DFT results

Compound, Symmetry, Theory, Cell volume per atom [A^3/atom]
InGaAl2P2Sb2, "P2, monoclinic", MS2, 25.7